Simulation summary

AlInPAs (R3m, rhombohedral) by r2SCAN meta-GGA → softest optical mode frequency at q = 0 (negative if unstable) 74.12 1/cm
TiSiO4 (Cmmm) by rigid-ion Morse (force field) → softest optical mode frequency at q = 0 (negative if unstable) 38.38 1/cm
LiGa$_{3}$ (Pm-3m, cubic), -0.8% biaxial strain in the (111) plane by DFT-LDA → softest optical mode frequency at q = 0 (negative if unstable) 94.87 1/cm
GaGdO$_{3}$ (R3c, rhombohedral) by SevenNet-l3i5 (machine-learned potential) → softest optical mode frequency at q = 0 (negative if unstable) 110.3 1/cm
GdOBr (P4/nmm), -3% biaxial strain in the (001) plane by SevenNet-l3i5+D3(BJ) (machine-learned potential) → softest optical mode frequency at q = 0 (negative if unstable) 76.35 1/cm
Nb$_{2}$CN (R-3m, rhombohedral), +1.6% uniaxial strain along [0001] by r2SCAN meta-GGA → softest optical mode frequency at q = 0 (negative if unstable) 159.2 1/cm
CdS (P6$_{3}$mc, hexagonal), on the lattice of CdSe by PET-OMat-S (machine-learned potential) → softest optical mode frequency at q = 0 (negative if unstable) 48.74 1/cm
AlCoMoTi (Pmmm, orthorhombic), -1.5% biaxial strain in the (010) plane by GGA-PBE → softest optical mode frequency at q = 0 (negative if unstable) 116.8 1/cm
Ga$_{2}$Sc$_{3}$N$_{5}$ (I4/mmm, tetragonal), on the lattice of Sc3In2N5 by r2SCAN meta-GGA → softest optical mode frequency at q = 0 (negative if unstable) -171.3 1/cm
HfMgSi$_{2}$O$_{7}$ (C2, monoclinic) by MACE-MPA-0 (machine-learned potential) → softest optical mode frequency at q = 0 (negative if unstable) -31.28 1/cm
PdS (P4$_{2}$/mmc, tetragonal), on the lattice of PtS by PET-OMat-S (machine-learned potential) → softest optical mode frequency at q = 0 (negative if unstable) 113.9 1/cm
Ni$_{2}$Rh (P-3m1, trigonal) by GGA-PBEsol → softest optical mode frequency at q = 0 (negative if unstable) 115.7 1/cm
HfZrO4 (P-4m2), +4.5% shear strain between [001] and [110] by GGA-PBE → softest optical mode frequency at q = 0 (negative if unstable) 89.57 1/cm
Al$_{2}$InN$_{3}$ (P6$_{3}$mc, hexagonal) by GGA-PBEsol → softest optical mode frequency at q = 0 (negative if unstable) 58.89 1/cm
InAlSb2 (P3m1), on the lattice of InGaSb2 by revPBE → softest optical mode frequency at q = 0 (negative if unstable) 41.01 1/cm
MgCdZn4O6 (P2/m) by MACE-MPA-0 (machine-learned potential) → softest optical mode frequency at q = 0 (negative if unstable) 91.15 1/cm